| compound | system | functional | ∫(ρ↑ − ρ↓) dV over the atom's Voronoi cell [electrons] | net s-electron spin within the atom's projector augmented-wave sphere [electrons] | spin-up minus spin-down p occupation in the atom's PAW sphere [electrons] |
|---|---|---|---|---|---|
| diamond cubic Si | N_Si–Sn_Si complex, charge 0, spin 1/2, about C3v symmetry, nucleus: Si with 4 Si at 2.35 to 2.36 Å, 6.0 Å from the atom with the most spin, mean of 3 alike | DFT-HSE06 | 0.016 | 0.002 | 0.004 |